Simulation summary

At the r2SCAN + transition-state theory with r2SCAN vibrations level, HfAl3 (No. 139) (Hf-rich by 0.2 at.%, D0_22 phase) (remark: this method missed its lab check on diffusion in compounds; a lower path may exist) shows an E_a of the formula-unit net-transport diffusivity (not tracer) at 300 °C, ⊥ c of 2.61 eV, a base-10 logarithm of the in-plane (basal) formula-unit diffusion coefficient for net, non-tracer transport, in cm²/s, at 100 °C of -39.0, a base-10 logarithm of the in-plane (basal) formula-unit diffusion coefficient for net, non-tracer transport, in cm²/s, at 300 °C of -26.7, a base-10 logarithm of the in-plane (basal) formula-unit diffusion coefficient for net, non-tracer transport, in cm²/s, at 400 °C of -23.3, a D_0 for net transport of whole formula units (not tracer), ⟂ c of 0.0002 cm²/s and a ΔV* of the net-transport diffusivity of whole formula units (not tracer), in the basal plane of 0.34 atomic volumes.

According to HSE06 ΔSCF on r2SCAN geometries, Zr on Hf's site next to a vacancy of O in monoclinic HfO2 (P21/c) (charge -2, on the O site with 4 Hf at 2.14 to 2.25 Å, atom: Zr with 6 O at 2.11 to 2.30 Å, part of the defect) (remark: such values missed their lab check, which had only other elements; the ground state's spin is unsure) has a Zr 3d binding energy minus that of zirconium substituting for hafnium in charge state 0 of -3.51 eV.

At the B2GP-PLYP-D3(BJ)//ωB97X-D3(BJ) level, the gas-phase ion-pair formation e⁻ + CoH(cod) → CoH⁻ + cod⁺ + e⁻ (cod: 1,5-cyclooctadiene) (remark: not checked against measurements; a ground state's spin is unsure; spin-contaminated; an electronic state is unsure) shows a reaction threshold energy from thermochemistry at 0 K of 9.50 eV.

According to r2SCAN-D4//ωB97X-D3(BJ), the reactant complex of the gas-phase protolysis Ni(tmeda)Cl2 + (CH3)2NNH2 → Ni(CH3N(CH3)NH)(tmeda)Cl + HCl (triplet; tmeda: tetramethylethylenediamine) (remark: not checked against measurements) has an enthalpy at 298 K with respect to the infinitely separated reactants of -71.3 kJ mol⁻¹.

According to HSE06-D3(BJ)//r2SCAN+rVV10 with a ωB97M-V cluster correction, the etch step (*Ge)2(*GeH)Si(OH) + HF(g) + HF(g) → (*Ge)(*GeH)SiF(OH) + *GeH + HF(g) (HF breaking the Si-Ge back bond, with a second HF as the proton's relay) on dimerized Si0.5Ge0.5(100) with OH at the Si end and H at the Ge end of each dimer, on alternating sides of the row (reacting Si: initial d(Si-O) = 1.66 Å, d(Si-Ge) = 2.39, 2.39, 2.46 Å, 2.39 Å bond broken, 1.22 nm² supercell) (remark: not checked against measurements; a better way to the gas may need less; one random arrangement of the alloy) has an energy required to desorb the volatile reaction product of 0.30 eV.

According to RPBE ΔSCF on r2SCAN+rVV10 geometries, a C atom (in C5MoO5; bonded to O and Mo, and to 3 Ta of the surface; one of 3 alike) of the adsorbed product of the step Mo(CO)6 → Mo(CO)5* + CO* on clean Ta(110) (θ = 0.81 nm⁻²) (remark: not checked against measurements; the product may have lower forms) has a C 1s core-level shift (work function of the adsorbate-free surface added) with respect to C bound to O and Mo in gaseous molybdenum hexacarbonyl of -3.98 eV.

According to DFT (r2SCAN), amorphous ZrB2 with one Zr atom replaced by Hf (site average) (remark: not checked against measurements; a learned potential made the glass; sites were chosen for an easy hop of the host's atom) has an E_b(solute–V_Zr), neighbouring pair, positive for attraction of -0.02 eV, an energy barrier for hopping into an adjacent Zr vacancy of 1.47 eV and a Q − Q_self for the vacancy hop, with Zr as the self-diffusing atom (barrier difference less binding) of 0.19 eV.

According to PBE0-D3(BJ)/SMD//B3LYP-D4, scission of the Ge–O linkage in Ge(GeH3)(OH)2–OGeH3 (cluster representing the native oxide on Ge) by H3PO4 in water (3 additional explicit water molecules, 1 M etchant, associative mechanism) (remark: this method missed its lab check) has an activation free energy at 25 °C (largest rise from the reactants or any earlier minimum) of 45.8 kJ mol⁻¹ and a log10 of the per-bond transition state theory rate in s⁻¹ at 25 °C in 1 M etchant of 4.8.

At the DFT (r2SCAN) level, polar orthorhombic (Pca21) ZrO2 with Zn on 3.12% of the cation sites and compensating vacancies on 1.56% of the O sites ((001)-oriented film at +2% epitaxial strain, biaxial, one Zr31ZnO63 special quasirandom structure, uniform switching through the Pbcm phase, oxygen ions passing through the cation planes) (remark: the same calculation in r2SCAN+rVV10 missed its lab check; real films switch at far lower fields) shows an ideal coercive field from the steepest point of the switching energy profile, forward of 14.3 MV/cm and a homogeneous-switching coercive field from the path's steepest slope, backward of 14.3 MV/cm.

According to transition-state theory on PBEsol with r2SCAN+rVV10's prefactor, a zirconium adatom on gold (111) (remark: the same calculation in r2SCAN+rVV10 missed its lab check on barriers; the adatom is metastable, as it's lower once it enters or rearranges the surface) has a hopping rate per path in the easiest direction at 25 °C of 1.5e+11 s⁻¹.

At the r2SCAN+rVV10 level, FE Hf0.5Zr0.5O2(111) (Pca2_1) between (111)-oriented platinum plates with no voltage across them (6 cation planes thick, ordered alloy, fcc Pt strained to fit the film, abrupt single-domain model, polarization counted from cubic fluorite, with W in place of all the outermost cations and 1 O added for each outermost cation at its top interface) (remark: not checked against measurements; an electrode reconstructed) shows an up-polarity energy with respect to down polarity of 0.28 J/m^2 and a top-electrode voltage that equalises the energies of the two polarisation states (to first order) of -0.52 V.

At the DFT-PBEsol level, the band of the antisymmetric C-H stretch of CH2 bonded to C and three Ru (one mode per cell) at the reacting site after the step ZnEt2 → ZnEt* + Et* on bare Ru(0001) (1.0 nm² cell) (remark: such values missed their lab check in r2SCAN+rVV10; the product may have lower forms) shows a harmonic wavenumber of 2173 cm-1.

According to HSE06 ΔSCF on r2SCAN geometries, an oxygen divacancy in hafnon (HfSiO4) (charge +2, atom: Si with 2 O at 1.61 Å, 1.6 Å from the defect) (remark: such values missed their lab check; the frozen core may make Si's shifts 10 to 20% too large) has a Si 2p core-level shift relative to the perfect crystal of 0.55 eV.

According to RPBE on r2SCAN geometries, the recoil ejection of F from the surface of (111)-oriented Si slab with one Si-H bond per top atom, to which 5.2 HF per nm² is then added (outermost F atom with 1 F-Si bond to the surface, recoil along the outward surface normal, 1.15 nm² cell, 0 K) (remark: the same calculation in r2SCAN missed its lab check on differences between elements' cohesive energies) has a single-point removal energy of neutral F with no geometry optimization of 6.45 eV.

According to LAK ΔSCF on r2SCAN geometries, an O atom (neighbours Zn at 1.90 Å (which has 4 O), In at 2.18 Å (5 O), In at 2.22 Å (6 O), In at 2.40 Å (6 O)) in a-InZnO (In:Zn = 2:1) (undefected host, quenched structure no. 7) (remark: not checked against measurements; a learned potential made the glass) has an oxygen 1s core-level binding energy minus its mean value in the film without defects of 0.45 eV.

According to DFT (r2SCAN), a B antisite on the N site adjacent to the H interstitial in h-BN (No. 194) (defect charge -1, lattice constants taken from experiment) has a Bader effective charge of an individual B atom at a distance of 0.6 Å from the defect center of 1.08 e, a Bader effective charge of an individual B atom at a distance of 1.4 Å from the defect center of 1.22 e, an average Bader charge of 2 B atoms 1.9 Å from the defect center of 0.97 e, an average Bader charge of 2 N atoms 2.4 Å from the defect center of -2.22 e, a Bader effective charge of an individual B atom at a distance of 2.6 Å from the defect center of 2.22 e and an average Bader charge of 3 N atoms 2.8 Å from the defect center of -2.23 e.

According to ωB97M-V/SMD//B3LYP-D4, the third transition state in the aqueous cleavage of the Si-O bond of Si(OH)3-OSO2OH (a cluster model of SiO2 in sulfuric acid) by H3PO4 with H3O⁺ (3 further explicit waters, etchant at 1 mol/L, its parts already together, associative path; at this point: Si-O breaks) has a Si–O(leaving group) Wiberg bond index of 0.26, a q_IAO(central Si) of 1.91 e and an IAO partial charge of the leaving oxygen atom of -0.97 e.

At the CCSD(T)//ωB97X-D3(BJ) level, gas-phase abstraction from Si(CH3)4 by atomic chlorine to form Si(CH2)(CH3)3 and HCl (remark: the same calculation in ωB97M-V missed its lab check on activation energies; the saddle lies below the separated products) shows a ΔH‡(298 K) relative to separated reactants on the doublet surface of -8.7 kJ mol⁻¹.

According to r2SCAN+rVV10 + transition-state theory with a kT/h prefactor, a regular As-As bond near the interface of Al2O3 on As-terminated GaAs(001) (1.5 Å into the GaAs from interface 2, the lower As-terminated (001) face of GaAs against Al2O3, total charge 0, reaction: among the atoms of As-As + H2, a step that breaks As-As, As-H, As-H, O-Al and Al-H and forms As-H, As-H and As-H) (remark: one path at one site in one model; a more direct path may be much lower; more than one step, with one saddle converged; r2SCAN's zero-point terms may not suit the hybrids; not checked against measurements) has a log10 k_f (k_f in s⁻¹, ZPE-corrected) at 125 °C of 1.8, a log10 k_f (k_f in s⁻¹, ZPE-corrected) at 400 °C of 6.6, a zero-point-corrected log10 of the reverse reaction rate in s⁻¹ at 125 °C of -2.2 and a zero-point-corrected log10 of the reverse reaction rate in s⁻¹ at 400 °C of 4.2.

According to LAK on r2SCAN geometries, a Zn atom (bonded to 4 O; 3.92 Å from the defect) at interstitial H (charge -1; as H on metal; nearest metals In at 1.9 Å, In at 2.0 Å, In at 3.0 Å, Zn at 3.5 Å and Zn at 3.6 Å) in amorphous indium gallium zinc oxide with an atomic ratio of In:Ga:Zn = 2:1:3 (remark: such values missed their lab check; a learned potential made the glass; usually not the lowest form at this charge; includes a lasting rearrangement of the glass) has an electric quadrupole interaction constant C_Q(⁶⁷Zn) of 20.7 MHz.

According to RPBE, Sn occupying a Ni site at the coincidence-site-lattice Σ9 (221)[1-10] symmetric tilt boundary in CsCl-type NiAl (1 solute atom per 0.74 nm²) (remark: not checked against measurements) has an E_seg at the most stable segregation site, relative to a substitutional site in bulk NiAl (negative if bound) of -1.70 eV.

At the rev-vdW-DF2//r2SCAN+rVV10 level, the reaction Hf* + 4 F* + 4 C2H6(g) → Hf vacancy + Hf(C2H5)4(g) + 4 HF(g) at a top Hf atom (originally bonded to 6 F) on HfF4 (-111) surface (simulation cell with a 1.78 nm² cross-section parallel to the surface) (remark: r2SCAN+rVV10 missed its lab check on which materials etch) shows a net reaction energy per atom removed of 12.24 eV.

According to LAK on r2SCAN geometries, an O atom (bonded to 2 In and 1 Ga; to 3 In and 1 Ga without the defect; 2.72 Å from the defect) at an O vacancy (charge +2; the missing O was bonded to 4 In; nearest metals In at 2.2 Å, In at 2.4 Å, In at 2.6 Å, In at 2.7 Å and In at 3.5 Å) in a-InGaO (In:Ga = 2:1) (remark: such values missed their lab check; a learned potential made the glass) has a ¹⁷O quadrupole coupling constant (C_Q) of -3.41 MHz.

According to DFT-PBEsol, the band of the Hf-O stretch of O bonded to Hf (one mode per cell) at the reacting site after the step O-HfCl3* + O → O-HfOCl2* + Cl (earlier: HfCl4 binds at O-H and loses Cl as HCl) on (101) surface of α-cristobalite SiO2 with 4.9 Q³ silanols/nm² (cell covering 1.6 square nanometres) (remark: such values missed their lab check in r2SCAN+rVV10; the product may have lower forms) has a harmonic wavenumber of 616 cm-1.